Computed values

Task: estimate the DD-r²SCANH with spin-orbit coupling result for CsSnCl₃ (R3m, No. 160).
Answer: calculated band gap 2.02 eV
Experimentally, CsSnCl3 (phase not stated) has a band gap of 2.8 eV.